Simulation summary

r2SCAN predicts that Nb on Zr's site next to a vacancy of Zr in monoclinic ZrO2 (P21/c) (remark: the host may rearrange around Nb_Zr–v_Zr(0)) has a transition level above valence band (0/-3) of 1.04 eV.
r2SCAN with HSE06 band edges gives As on Si's site in C40 CrSi2 (P6222) a transition level above valence band (+1/0) of 1.03 eV and a transition level below conduction band (+1/0) of 0.35 eV.